Computed values

We ran transition-state theory on ωB97M-V//r2SCAN+rVV10 on HfI4 adsorbed on a full inhibitor layer of bis(dimethylamino)dimethylsilane (bound by SiMe2(NMe2)2 + H* → SiC4H12N* + C2H7N; 1.7 per nm²) on amorphous HfO2 with 6.7 OH per nm² (1.19 nm² cell, gas at 10 Pa) (remark: not checked against measurements; one patch of a glass that a learned potential made; with estimated vibrations) and found that its base-10 logarithm of the equilibrium fractional coverage of the intact adsorbate at 250 °C, without reactions is -7.8.
When RuO4 adsorbed on a full inhibitor layer of acetic acid (bound by AcOH + OH* → C2H3O2* + H2O; 0.7 per nm²) on methylated amorphous SiO₂ with 2.8 Si-CH₃/nm² and 1.4 OH/nm² (model of SiOCH) (1.45 nm² cell, gas at 10 Pa) is calculated with transition-state theory on r2SCAN+rVV10 (remark: not checked against measurements; one patch of a glass that a learned potential made; the slab may have a lower form; with estimated vibrations), the base-10 logarithm of the equilibrium fractional coverage of the intact adsorbate at 250 °C, without reactions is -6.4.
We ran transition-state theory on optB88-vdW//r2SCAN+rVV10 on Co(CO)3(NO) adsorbed on a-Si₃N₄ with 4.3 NH₂/nm² and 4.3 NH/nm² (1.16 nm² cell, gas at 10 Pa) (remark: not checked against measurements; one patch of a glass that a learned potential made; the reference surface relaxed to a lower form; the slab has a lower form) and found that its base-10 logarithm of the equilibrium fractional coverage of the intact adsorbate at 250 °C, without reactions is -7.8.
When TaCl5 adsorbed on a full inhibitor layer of butanethiol (bound by BuSH → C4H9* + S* + ½ H2; 2.7 per nm²), less one molecule per cell, on clean tungsten (110) surface (1.48 nm² cell, gas at 10 Pa) is calculated with transition-state theory on optB88-vdW//r2SCAN+rVV10 (remark: not checked against measurements; with estimated vibrations), the base-10 logarithm of the equilibrium fractional coverage of the intact adsorbate at 400 °C, without reactions is 0.0.
When Hf(NO3)4 adsorbed on TiN(111) ending in a complete oxygen layer at the would-be nitrogen sites, with every third O atom bonded to H (0.93 nm² cell, gas at 10 Pa) is calculated with transition-state theory on r2SCAN+rVV10 (remark: not checked against measurements; includes a rearrangement of the surface), the base-10 logarithm of the equilibrium fractional coverage of the intact adsorbate at 250 °C, without reactions is 0.0.
We ran transition-state theory on optB88-vdW//r2SCAN+rVV10 on (cyclopentadienyl)trimethoxohafnium adsorbed on a full inhibitor layer of acetylacetone (enol) (bound by Hacac → C5H7O2* + ½ H2; 2.5 per nm²), less one molecule per cell, on clean ruthenium (0001) surface (1.57 nm² cell, gas at 10 Pa) (remark: not checked against measurements; with estimated vibrations) and found that its base-10 logarithm of the equilibrium fractional coverage of the intact adsorbate at 250 °C, without reactions is -7.5.
We ran transition-state theory on rev-vdW-DF2//r2SCAN+rVV10 on trichloro(cyclopentadienyl)hafnium adsorbed on a full inhibitor layer of acetylacetone (enol) (bound by Hacac → C5H7O2* + ½ H2; 2.7 per nm²), less one molecule per cell, on bare Cu(111) (1.48 nm² cell, gas at 10 Pa) (remark: not checked against measurements; the inhibitors move aside, over an unknown barrier; with estimated vibrations) and found that its base-10 logarithm of the equilibrium fractional coverage of the intact adsorbate at 250 °C, without reactions is -8.2.
When aniline adsorbed on Si(100)-(2×1), with one OH and one H on each dimer, and every OH on the same side of the row (1.18 nm² cell, gas at 10 Pa) is calculated with transition-state theory on ωB97M-V//r2SCAN+rVV10 (remark: not checked against measurements), the base-10 logarithm of the equilibrium fractional coverage of the intact adsorbate at 250 °C, without reactions is -6.9.
When tetrakis(dimethylamido)hafnium adsorbed on a full inhibitor layer of (dimethylamino)trimethylsilane (bound by SiMe3(NMe2) + H* → SiC3H9* + C2H7N; 2.7 per nm²), less one molecule per cell, on amorphous Al₂O₃ with 7.2×10¹⁴ OH/cm² (1.11 nm² cell, gas at 10 Pa) is calculated with transition-state theory on HSE06-D3(BJ)//r2SCAN+rVV10 (remark: not checked against measurements; one patch of a glass that a learned potential made; the slab has a lower form; with estimated vibrations), the base-10 logarithm of the equilibrium fractional coverage of the intact adsorbate at 250 °C, without reactions is -5.1.
We ran transition-state theory on r2SCAN+rVV10 on tricarbonyl(trimethylenemethane)ruthenium adsorbed on a full inhibitor layer of aniline (bound by aniline → C6H6N* + H*; 4.5 per nm²) on bare TiSi₂ (C54) (001) (1.57 nm² cell, gas at 10 Pa) (remark: not checked against measurements; the slab has a lower form; with estimated vibrations) and found that its base-10 logarithm of the equilibrium fractional coverage of the intact adsorbate at 250 °C, without reactions is -10.4.
When MoCl5 adsorbed on a full inhibitor layer of acetic acid (bound by AcOH + OH* → C2H3O2* + H2O; 5.6 per nm²), less one molecule per cell, on Cu2O(100) with 5.6 bridging OH per nm² (a model of copper's native oxide) (1.43 nm² cell, gas at 10 Pa) is calculated with transition-state theory on r2SCAN+rVV10 (remark: not checked against measurements; with estimated vibrations), the base-10 logarithm of the equilibrium fractional coverage of the intact adsorbate at 400 °C, without reactions is -0.1.
When H2O adsorbed on a full inhibitor layer of bis(dimethylamino)dimethylsilane (bound by SiMe2(NMe2)2 + H* → SiC4H12N* + C2H7N; 2.3 per nm²) on hydroxylated m-ZrO₂(1̄11) slab carrying 4.5 bridging OH per nm² (1.33 nm² cell, gas at 10 Pa) is calculated with transition-state theory on ωB97M-V//r2SCAN+rVV10 (remark: r2SCAN+rVV10 missed its lab check on layers' densities and losses), the base-10 logarithm of the equilibrium fractional coverage of the intact adsorbate at 250 °C, without reactions is -2.6.
When bis(cyclopentadienyl)dihydridomolybdenum adsorbed on a full inhibitor layer of acetic acid (bound by AcOH → C2H3O* + O* + ½ H2; 3.9 per nm²) on clean molybdenum (110) surface (1.54 nm² cell, gas at 10 Pa) is calculated with transition-state theory on rev-vdW-DF2//r2SCAN+rVV10 (remark: not checked against measurements; with estimated vibrations), the base-10 logarithm of the equilibrium fractional coverage of the intact adsorbate at 250 °C, without reactions is -13.0.
We ran transition-state theory on rev-vdW-DF2//r2SCAN+rVV10 on PH3 adsorbed on a-Si₂N₂O (NH₂: 1.7 nm⁻², OH: 3.4 nm⁻², NH: 3.4 nm⁻²) (1.18 nm² cell, gas at 10 Pa) (remark: not checked against measurements; one patch of a glass that a learned potential made; the slab has a lower form) and found that its base-10 logarithm of the equilibrium fractional coverage of the intact adsorbate at 250 °C, without reactions is -8.0.